First-principles data

SiH₃Cl/Cu(111) adsorption system by rev-vdW-DF2 => d_min(Si–Cu), adsorbate Si to surface Cu 2.35 Å, d_min(H–Cu), adsorbate H to surface Cu 1.63 Å, longest Si-H bond length in the adsorbate 1.68 Å, Si-Cl bond length of the adsorbed species 2.11 Å